We ran r2SCAN meta-GGA on an In atom (neighbours O at 2.04, 2.13 and 2.26 Å; nearest metal Ga at 3.26 Å; 3.55 Å from the defect) with the most spin in its sphere at an O vacancy holding one H (charge 0; as H on metal; the missing O was bonded to 2 In, 1 Ga and 1 Zn; nearest metals Ga at 1.8 Å, Zn at 1.8 Å, In at 2.3 Å, In at 3.5 Å and In at 3.6 Å) in amorphous InGaZnO4 (cooled at 270 K/ps) (remark: not checked against measurements; a learned potential made the glass; this method's Ga and In couplings were 30 to 70% too small in two measured radicals; the isotropic part lacks core polarization; this form is never the stable one in HSE06) and found that its isotropic ¹¹⁵In HFCC is 4641 MHz, its ¹¹⁵In HFCC (smallest-magnitude principal component) is 4548 MHz, its middle eigenvalue of the In-115 hyperfine matrix (ordered by magnitude) is 4551 MHz and its A_max(¹¹⁵In) (hyperfine principal value of largest magnitude) is 4823 MHz.